Simulation summary

According to r2SCAN meta-GGA, a missing oxygen atom adjacent to aluminum incorporated on the scandium sublattice in bixbyite scandium(III) oxide (q = +2, 6-fold coordinated Sc site, host Sc–O bond lengths 2.08–2.16 Å) has a Bader charge of O (one atom 3.2 Å from the defect's centre) of -1.40 e, a Bader charge of Sc (one atom 3.2 Å from the defect's centre) of 2.01 e, a Bader charge of O (one atom 3.3 Å from the defect's centre) of -1.40 e, a Bader charge of Sc (one atom 3.5 Å from the defect's centre) of 2.08 e, a Bader charge of Sc (mean over 2 atoms 3.6 Å from the defect's centre) of 2.08 e and a Bader charge of O (mean over 2 atoms 4.4 Å from the defect's centre) of -1.37 e.
According to DD-r2SCAN, a missing gallium atom adjacent to zinc incorporated on the gallium sublattice in gallium(III) arsenide (N↑ − N↓ equivalent to 1 μB at q = -1 and 0 μB at q = -2) (remark: the same atoms are lower as another defect; the spin is unsure; the pair isn't bound at some charges; such values missed their lab check) has a vertical emission energy if radiative (electron capture at charge -1) of 0.59 eV and a vertical photoionization energy (hole release from charge -1) of 0.76 eV.
According to r2SCAN+rVV10, SiMe3Cl adsorbed on bare tetragonal SrTiO3(001), SrO-ended (0.83 intact molecules per nm²) (remark: not checked against measurements; the real surface's reconstruction is left out; at best metastable, as a reacted form is lower in r2SCAN+rVV10) has an adsorption energy (negative if bound) of -0.64 eV.
At the r2SCAN meta-GGA level, an O atom (bonded to 3 In and 1 Zn; 3.93 Å from the defect) at interstitial H (charge +1; as a hydroxyl; nearest metals In at 2.6 Å, In at 2.7 Å, In at 2.7 Å, In at 2.8 Å and In at 2.9 Å) in amorphous oxide of In and Zn in the atomic ratio 1:1 (remark: not checked against measurements; a learned potential made the glass; without the cell's charged background, about 0.2 eV higher per unit of positive charge; with the core hole its sign may differ) shows an initial-state O 1s binding-energy shift (relative to its element's mean in the defect-free film) of 0.17 eV and an initial-state O 1s binding-energy shift (relative to the same atom without the defect) of 0.10 eV.
At the DD-r2SCAN level, lithium incorporated on the gallium sublattice adjacent to iron incorporated on the gallium sublattice in beta-gallia [C2/m, monoclinic] (ground-state structure at each charge state q) (remark: its two charges lie on unlike sites or axes; not checked against measurements) shows a transition level above valence band (-1/-2) of 2.17 eV, a pressure coefficient of the transition level's height above the valence band (-1/-2) of 29 meV/GPa and a pressure coefficient of the transition level's depth below the conduction band (-1/-2) of 16 meV/GPa.
According to r2SCAN on r2SCAN+rVV10 geometries, a C atom (bonded to 3 H and N; one of 8 alike) of intact adsorbed Sn(NMe2)4 on HfO$_{2}$(-111) (monoclinic, hydroxylated, 2.3 terminal OH nm⁻² + 2.3 bridging OH nm⁻²) (areal coverage of 0.76 per square nanometer) (remark: at best metastable, as a reacted form is lower) has a Bader charge of C (ground state) of 0.37 e, a Bader charge of C (with the core hole, counting its charge) of -0.76 e, an adsorbate's gain of Bader electrons with the core hole (which overstates the charge transfer) of 0.14 and a range of the initial-state C 1s shifts over the like atoms (highest less lowest) of 0.57 eV.
According to r2SCAN on r2SCAN+rVV10 geometries, the reaction Hf-O + NH3 → Hf-NH2 + H-O of one molecule with one Hf-O bond in HfAl$_{2}$O$_{5}$ glass (attack at the Hf of one HfO6 unit, 1.96 Å bond picked for low final-state energy, leaving O shared by 2 Hf with a bridging angle of 139°) (remark: barely checked against measurements; a learned potential made the glass; other bonds change too; probably about 0.2 eV too low, to judge by coupled cluster on molecules; the search is unsure in glasses with a metal; leaves out any barrier to the bond's final parting) has a transition-state energy (relative to the free gas and the empty glass) of 2.19 eV.
According to transition-state theory on RPBE with PBEsol's prefactor, an Au monomer on Rh(110) (remark: the same calculation in r2SCAN+rVV10 missed its lab check on barriers; the prefactor is assumed, and may be tenfold off) has a rate per path of exchange with a surface atom (25 °C) of 0.00016 s⁻¹, a rate per path of exchange with a surface atom (100 °C) of 0.26 s⁻¹, a rate per path of exchange with a surface atom (250 °C) of 1200 s⁻¹ and a rate per path of exchange with a surface atom (400 °C) of 130000 s⁻¹.